Computed values

PBEsol run on ZrAuSb (Pnma, no. 62) finished: atomic volume = 20.9 Å3/atom